Comparing methods with experiment: density

### (NH4)2PdCl6 (Fm-3m)
| source | value | notes |
|---|---|---|
| lab | 2.418 g/cm³ | 298 K |
| lab | 2.42 g/cm³ | 288 to 298 K |
| HSE06+D3 | 2.58 g/cm³ | calculated |
| r²SCAN+rVV10 | 2.59 g/cm³ | calculated |

### K3UO2F5 (I41/a)
| source | value | notes |
|---|---|---|
| lab | 4.263 g/cm³ | tetragonal, single crystal, given as specific gravity |
| r²SCAN | 4.26 g/cm³ | calculated |

### Nb5Si3 (P63/mcm)
| source | value | notes |
|---|---|---|
| lab | 7.05 g/cm³ | hexagonal, stabilized by carbon, nitrogen and boron |
| derived from the RPA on the volume (on r²SCAN's orbitals) | 7.04 g/cm³ | calculated |
| r²SCAN+rVV10 | 7.05 g/cm³ | calculated |
| GGA-PBEsol | 7.154 g/cm³ | calculated |
| r²SCAN | 7.02 g/cm³ | calculated |
| LDA | 7.259 g/cm³ | calculated |
| GGA-PBE | 6.975 g/cm³ | calculated |

### tetragonal TlInSe2 (I4/mcm)
| source | value | notes |
|---|---|---|
| lab | 7.18 g/cm³ | tetragonal, single crystal, 293 K |
| r²SCAN | 6.865 g/cm³ | calculated |
| GGA-PBEsol | 7.29 g/cm³ | calculated |
| GGA-PBE | 6.64 g/cm³ | calculated |
| rev-vdW-DF2 | 7.02 g/cm³ | calculated |
| LAK | 6.34 g/cm³ | calculated |
| r²SCAN+rVV10 | 7.11 g/cm³ | calculated |
| HSE | 6.8 g/cm³ | calculated |
| HSEsol | 7.25 g/cm³ | calculated |

### Mo3P (I-42m)
| source | value | notes |
|---|---|---|
| lab | 9.14 g/cm³ | tetragonal |
| lab | 9.07 g/cm³ | α-V3S type, 298 K |
| lab | 9.087 g/cm³ | X-ray |
| r²SCAN | 9.16 g/cm³ | calculated |
| GGA-PBE | 9.05 g/cm³ | calculated |
| GGA-PBEsol | 9.306 g/cm³ | calculated |
| r²SCAN+rVV10 | 9.21 g/cm³ | calculated |

### monoclinic YNbO4
| source | value | notes |
|---|---|---|
| lab | 5.57 g/cm³ | β-fergusonite, calculated from cell |
| lab | 5.52 g/cm³ | - |
| r²SCAN | 5.53 g/cm³ | calculated |
| GGA-PBEsol | 5.632 g/cm³ | calculated |
| LDA | 5.8 g/cm³ | calculated |
| HSE | 5.56 g/cm³ | calculated |
| rev-vdW-DF2 | 5.52 g/cm³ | calculated |
| r²SCANh | 5.57 g/cm³ | calculated |
| r²SCAN+U | 5.53 g/cm³ | calculated |
| GGA-PBE | 5.41 g/cm³ | calculated |

### spinel CuRh2S4
| source | value | notes |
|---|---|---|
| lab | 5.48 g/cm³ | cuprorhodisite |
| r²SCAN | 5.6 g/cm³ | calculated |
| GGA-PBEsol | 5.748 g/cm³ | calculated |
| GGA-PBE | 5.447 g/cm³ | calculated |
| r²SCAN+rVV10 | 5.67 g/cm³ | calculated |

### zinc-blende HgTe
| source | value | notes |
|---|---|---|
| lab | 8.12 g/cm³ | zincblende, calculated from unit cell |
| lab | 8.081 g/cm³ | single crystal, 290 K |
| r²SCANh | 7.75 g/cm³ | calculated |
| LDA | 8.18 g/cm³ | calculated |
| HSE06+D3 | 8.14 g/cm³ | calculated |
| r²SCAN | 7.671 g/cm³ | calculated |
| GGA-PBEsol | 7.876 g/cm³ | calculated |
| GGA-PBE | 7.392 g/cm³ | calculated |
| r²SCAN+rVV10 | 7.84 g/cm³ | calculated |

### K2Zn(SO4)2·6H2O Tutton salt
| source | value | notes |
|---|---|---|
| lab | 2.2458 g/cm³ | 293 K |
| r²SCAN | 2.28 g/cm³ | calculated |
| r²SCAN+U+rVV10 | 2.35 g/cm³ | calculated |

### Rb3BAs2 (C2/c)
| source | value | notes |
|---|---|---|
| lab | 3.334 g/cm³ | monoclinic, single crystal, X-ray density |
| HSE | 3.269 g/cm³ | calculated |
| r²SCAN | 3.31 g/cm³ | calculated |
| HSEsol | 3.43 g/cm³ | calculated |
| r²SCAN+rVV10 | 3.41 g/cm³ | calculated |
| GGA-PBE | 3.22 g/cm³ | calculated |

### USb2 (P4/nmm)
| source | value | notes |
|---|---|---|
| lab | 10.04 g/cm³ | tetragonal |
| r²SCAN+rVV10 | 9.71 g/cm³ | calculated |
| r²SCAN | 9.53 g/cm³ | calculated |
| GGA-PBEsol | 10.39 g/cm³ | calculated |

### Rb2Cr2O7 (P21/c)
| source | value | notes |
|---|---|---|
| lab | 3.2 g/cm³ | monoclinic |
| r²SCAN | 3.22 g/cm³ | calculated |

### hexagonal VSi2
| source | value | notes |
|---|---|---|
| lab | 4.5 g/cm³ | hexagonal |
| GGA-PBEsol | 4.76 g/cm³ | calculated |
| r²SCAN | 4.746 g/cm³ | calculated |
| LDA | 4.835 g/cm³ | calculated |
| GGA-PBE | 4.64 g/cm³ | calculated |

### hexagonal Ti3Sn
| source | value | notes |
|---|---|---|
| lab | 6 g/cm³ | - |
| r²SCAN | 6.1 g/cm³ | calculated |
| GGA-PBEsol | 6.279 g/cm³ | calculated |
| GGA-PBE | 6.042 g/cm³ | calculated |

### Tl2PbGeS4 (P21/c)
| source | value | notes |
|---|---|---|
| lab | 6.38 g/cm³ | monoclinic, calculated from X-ray cell |
| r²SCAN+rVV10 | 6.44 g/cm³ | calculated |

### Sc2(SeO4)3 (P21/c)
| source | value | notes |
|---|---|---|
| lab | 3.37 g/cm³ | monoclinic, X-ray density |
| r²SCAN | 3.36 g/cm³ | calculated |